DFT results

zirconium at the Σ7 (321)[-111] symmetric tilt grain boundary in body-centered cubic molybdenum, one segregated atom for every 0.93 nm² of boundary by RPBE (remark: only its sign in r2SCAN was checked against measurements) → free-surface minus interface segregation energy per solute atom (Rice-Wang, negative = embrittling), with the most stable site on either fracture surface -0.03 eV
O at the coincidence interface of Ru(0001) with O-terminated α-quartz SiO2(0001), interfacial solute density of one atom per 0.82 nm², 13:4 surface cells in coincidence at 13.9°, SiO2 side strained by -0.9% and -0.9% by RPBE (remark: the same calculation in r2SCAN missed its lab check; an idealized interface, with no sites tried inside the SiO2; the fracture surfaces are metastable; the bare oxygen-rich face may have a lower form) → Rice-Wang change in work of separation per solute atom, solute on the Ru fracture surface (negative if embrittling) -0.96 eV
In at the coincidence interface of Cu(111) with N-terminated WC-type TaN(0001), one solute atom per 0.66 nm², matched at 4:3 surface cells, rotated by 30°, TaN strained by -0.6% and -0.6% by RPBE (remark: the same calculation in r2SCAN missed its lab check; an idealized interface, with no sites tried inside the TaN; the fracture surfaces are metastable) → Rice-Wang change in work of separation per solute atom, solute on the Cu fracture surface (negative if embrittling) -0.94 eV
Sn at the coincidence interface of Cu(111) with bcc Ta(110), areal solute density 1/0.78 nm⁻², commensurate 14:10 surface cells, θ = 10.2°, ε(Ta) = 3.1%, -2.7% by RPBE (remark: the same calculation in r2SCAN missed its lab check; an idealized interface, with no sites tried inside the Ta; the conductor would break within itself first) → Rice-Wang change in work of separation per solute atom, solute on the Ta fracture surface (negative if embrittling) -0.67 eV
Cl impurity at the Σ5 (310)[001] symmetric tilt grain boundary in face-centered cubic Cu, one segregated atom for every 0.81 nm² of boundary by RPBE (remark: only its sign in r2SCAN was checked against measurements) → free-surface minus interface segregation energy per solute atom (Rice-Wang, negative = embrittling), with the most stable site on either fracture surface -2.74 eV
In at the (10-12)[1-210] symmetric tilt grain boundary in hcp Ru, one solute atom per 0.69 nm² by DFT (PBEsol) (remark: only its sign in r2SCAN was checked against measurements) → free-surface minus interface segregation energy per solute atom (Rice-Wang, negative = embrittling), with the most stable site on either fracture surface -2.26 eV
Mn substituting for Al at the Σ5 (310)[001] symmetric tilt grain boundary in CsCl-type IrAl, one solute atom per 0.85 nm² by r2SCAN meta-GGA (remark: not checked against measurements) → free-surface minus interface segregation energy per solute atom (Rice-Wang, negative = embrittling), with the most stable site on either fracture surface 0.30 eV, solute-induced change in work of separation, with the solute at its most stable site on either fracture surface 0.06 J/m^2, segregation energy at the free surface for the solute in its preferred site on either fracture surface, zero at a substitutional site in bulk IrAl (negative = segregates) 0.25 eV
interstitial O at the NiAl(110)/Ru(0001) coincidence interface, areal solute density 1/0.93 nm⁻², commensurate 8:15 surface cells, θ = 30°, ε(Ru) = -0.2%, -2.2% by DFT (PBEsol) (remark: the same calculation in r2SCAN missed its lab check; an idealized interface, with no sites tried inside the Ru; the conductor would break within itself first) → change in ideal work of separation per segregant atom, Rice-Wang thermodynamic model, segregant on the NiAl fracture surface (negative if embrittling) -1.83 eV
P substituting for Si at the (114)[1-10] symmetric tilt grain boundary in C11b WSi2, one solute atom per 0.82 nm² by DFT (PBEsol) (remark: not checked against measurements) → Rice-Wang strengthening energy per solute atom (positive = strengthening, negative = embrittling), solute left at its as-cleaved site -0.61 eV
As occupying a Si site at the coincidence-site-lattice Σ5 (210)[001] symmetric tilt boundary in fluorite NiSi2, one segregated atom for every 1.30 nm² of boundary by RPBE (remark: not checked against measurements; the cut leaves faces that lie above the crystal's plain ones) → Rice-Wang strengthening energy per solute atom (positive = strengthening, negative = embrittling), solute left at its as-cleaved site -0.43 eV
H interstitial at the (112)[1-10] symmetric tilt GB in C11b MoSi2, one segregated atom for every 0.82 nm² of boundary by RPBE (remark: not checked against measurements) → Rice-Wang strengthening energy per solute atom (positive = strengthening, negative = embrittling), solute left at its as-cleaved site -0.43 eV
W at the coincidence interface of Ru(0001) with bcc Ta(110), one solute atom per 0.76 nm², matched at 6:5 surface cells, rotated by 19.5°, Ta strained by 0.2% and -1.8% by DFT (PBEsol) (remark: the same calculation in r2SCAN missed its lab check; an idealized interface, with no sites tried inside the Ta; the conductor would break within itself first) → Rice-Wang change in work of separation per solute atom, solute on the Ru fracture surface (negative if embrittling) -0.23 eV
interstitial carbon at the coincidence boundary between the (110) face of tetragonal WSi2 and the Ti-terminated TiN(111) surface, interfacial solute density of one atom per 0.71 nm², 4:9 surface cells in coincidence at 0.2°, TiN side strained by 1.2% and 0.4% by RPBE (remark: the same calculation in r2SCAN missed its lab check; an idealized interface, with no sites tried inside the TiN; the conductor would break within itself first) → change in ideal work of separation per segregant atom, Rice-Wang thermodynamic model, segregant on the WSi2 fracture surface (negative if embrittling) -0.89 eV
S substitution for Ti at the (131) TB of C54 TiSi2, one solute per 0.73 nm² of boundary, lattice parameters ordered a < b < c by r2SCAN meta-GGA (remark: not checked against measurements) → free-surface minus interface segregation energy per solute atom (Rice-Wang, negative = embrittling), with the most stable site on either fracture surface -3.60 eV, solute-induced change in work of separation, with the solute at its most stable site on either fracture surface -0.79 J/m^2, segregation energy at the free surface for the solute in its preferred site on either fracture surface, zero at a substitutional site in bulk TiSi2 (negative = segregates) -4.39 eV
Cl occupying Ru sites at the coincidence-lattice interface of RuAl(110) against N-terminated TiN(111), interfacial solute density of one atom per 1.64 nm², 13:21 surface cells in coincidence at 11.3°, TiN side strained by 1.7% and -1.2% by RPBE (remark: the same calculation in r2SCAN missed its lab check; an idealized interface, with no sites tried inside the TiN) → change in ideal work of separation per segregant atom, Rice-Wang thermodynamic model, segregant on the TiN fracture surface (negative if embrittling) -2.24 eV
N at the Σ3 (112)[1-10] symmetric tilt grain boundary in fcc Ir, one solute atom per 0.72 nm² by r2SCAN meta-GGA (remark: only its sign was checked against measurements) → Rice-Wang strengthening energy per solute atom (positive = strengthening, negative = embrittling), solute left at its as-cleaved site -2.00 eV, segregation-induced change in ideal work of fracture per unit area, solute staying at its as-cleaved site -0.44 J/m^2
Ag at the coincidence interface of Ru(0001) with β-Si3N4(0001), one solute atom per 1.58 nm², matched at 25:3 surface cells, rotated by 30°, Si3N4 strained by 2.6% and 2.6% by DFT (PBEsol) (remark: the same calculation in r2SCAN missed its lab check; an idealized interface, with no sites tried inside the Si3N4; includes a transfer of charge that parted faces wouldn't have) → change in ideal work of separation per segregant atom, Rice-Wang thermodynamic model, segregant on the Si3N4 fracture surface (negative if embrittling) 0.27 eV
chlorine at the coincidence-lattice interface between the (111) face of Cu and the (0001) face of Ti, areal solute density 1/0.66 nm⁻², commensurate 4:3 surface cells, θ = 30°, ε(Ti) = -0.6%, -0.6% by DFT (PBEsol) (remark: the same calculation in r2SCAN missed its lab check; an idealized interface, with no sites tried inside the Ti; a lower, rearranged form isn't counted; the conductor would break within itself first) → Rice-Wang change in work of separation per solute atom, solute on the Cu fracture surface (negative if embrittling) -2.24 eV
Ti_Ni substitutional defect at the Σ9 (221)[1-10] symmetric tilt GB in NiAl (CsCl type), one segregated atom for every 0.74 nm² of boundary by DFT (PBEsol) (remark: not checked against measurements; the cut leaves faces that lie above the crystal's plain ones) → Rice-Wang strengthening energy per solute atom (positive = strengthening, negative = embrittling), solute left at its as-cleaved site -0.22 eV
Mn at the coincidence interface of Cu(111) with Al-terminated wurtzite AlN(0001), one solute atom per 0.72 nm², matched at 13:9 surface cells, rotated by 13.9°, AlN strained by -2.2% and -2.2% by r2SCAN meta-GGA (remark: this method missed its lab check; an idealized interface, with no sites tried inside the AlN; the host has moments that may be an artifact; the conductor would break within itself first; includes a transfer of charge that parted faces wouldn't have) → change in ideal work of separation per segregant atom, Rice-Wang thermodynamic model, segregant on the AlN fracture surface (negative if embrittling) 0.46 eV, ΔW_sep (solute on the AlN fracture surface) 0.10 J/m^2
H-segregated Mo(110)/3C-SiC(111) coincidence interface, Si-terminated, interfacial solute density of one atom per 0.84 nm², 6:5 surface cells in coincidence at 19.5°, SiC side strained by 2.3% and 0.2% by DFT (PBEsol) (remark: the same calculation in r2SCAN missed its lab check; an idealized interface, with no sites tried inside the SiC; includes a transfer of charge that parted faces wouldn't have) → change in ideal work of separation per segregant atom, Rice-Wang thermodynamic model, segregant on the SiC fracture surface (negative if embrittling) -1.24 eV
Si at the coincidence interface of Rh(111) with Si-terminated 3C-SiC(111), interfacial solute density of one atom per 0.75 nm², 4:3 surface cells in coincidence at 30°, SiC side strained by 0.7% and 0.7% by RPBE (remark: the same calculation in r2SCAN missed its lab check; an idealized interface, with no sites tried inside the SiC; the conductor would break within itself first) → Rice-Wang change in work of separation per solute atom, solute on the Rh fracture surface (negative if embrittling) -0.42 eV
Mn at the coincidence interface of Ru(0001) with Ti-terminated TiN(111), one solute atom per 1.01 nm², matched at 16:13 surface cells, rotated by 13.9°, TiN strained by 0.3% and 0.3% by r2SCAN meta-GGA (remark: this method missed its lab check; an idealized interface, with no sites tried inside the TiN; the conductor would break within itself first) → Rice-Wang change in work of separation per solute atom, solute on the Ru fracture surface (negative if embrittling) -0.58 eV, work of separation with solute minus that without, per area (solute on the Ru side of the fracture) -0.09 J/m^2
chlorine at the coincidence-lattice interface of rhodium (111) with the nitrogen-terminated (0001) face of WC-type TaN, interfacial solute density of one atom per 1.00 nm², 16:13 surface cells in coincidence at 13.9°, TaN side strained by 1.5% and 1.5% by RPBE (remark: the same calculation in r2SCAN missed its lab check; an idealized interface, with no sites tried inside the TaN; the fracture surfaces are metastable) → change in ideal work of separation per segregant atom, Rice-Wang thermodynamic model, segregant on the TaN fracture surface (negative if embrittling) -4.79 eV